According to PBEsol, InSb2AlP3As (Amm2) (remark: doubtful: the cell and its end members may not have kept one structure) has an energy of mixing ΔE_mix (reference states: In3AlP3As and Sb3AlP3As, both in space group Amm2) of 191.5 meV atom⁻¹.